compound, space group, method, result
VPd5Pt6, "Immm, orthorhombic", r²SCAN, magnetic moment on the vanadium atom 0.62 Bohr magnetons
Ta2IrGa3, "P63/mmc, hexagonal", r²SCAN, small-sphere absorption in water over the 400–700 nm range 12 μm²/μm³; small-sphere absorption in water over the 700–1350 nm range 5.3 μm²/μm³
C7H15N3O6, "P1, triclinic", HSE, theoretical smallest direct gap 6.34 eV; theoretical E_g (with SOC) 6.31 eV
C10H10N4O3, "C2, monoclinic", r2SCAN+rVV10, electron effective mass for density of states calculations 9.9 m0; effective density of states at the conduction band edge at 300 K 7.8e+20 cm^-3; energy offset of the second conduction band from the first 0.01 eV; hole mass 3.4 m0; valence-band density-of-states effective mass 2.8 m0; effective density of states in the valence band at 300 K 1.2e+20 cm^-3
C15H17O4P, P21, r2SCAN+rVV10, ΔH_f -0.33 eV per atom
CuAu5Si, "P4/mmm, tetragonal", r²SCAN, Au–Si nearest-neighbor distance 2.55 Å; nearest-neighbour Au–Au distance 2.85 Å; Cu–Au nearest-neighbor distance 2.85 Å
Ca3Pd7P4, "C2/m, monoclinic", r²SCAN, real part ε_1 of the complex permittivity for 633 nm light 2.3; imaginary part of the dielectric constant at a wavelength of 633 nm 13
(H3O)(HF)F, "P21/c, monoclinic", r2SCAN+rVV10 shifted to the HSE06 gap, zero-frequency electronic refractive index 1.37; ion-clamped dielectric constant 1.89; index of refraction at 589 nm 1.38; birefringence in the long-wavelength limit 0.042; Δn at 589 nm 0.043; V-number 130
HfCu2Zn, P63/mmc, r²SCAN, rigidity modulus 62.1 GPa; modulus of elasticity in tension 163 GPa; Poisson ratio (ν) 0.31; theoretical density 10.4 g/cm3; bulk modulus of elasticity 143 GPa; universal anisotropy factor A_U 0.16
Pd3Cu3Au2, "Pmmm, orthorhombic", r²SCAN, B_0 168 GPa
MnScInTe3, "Cmcm, orthorhombic", r2SCAN+rVV10, theoretical smallest direct gap 0.87 eV; theoretical E_g (with SOC) 0.77 eV
Ni2PdAs, "Cmcm, orthorhombic", r²SCAN, small-sphere absorption in water over the 400–700 nm range 19 μm²/μm³; small-sphere absorption in water over the 700–1350 nm range 5.4 μm²/μm³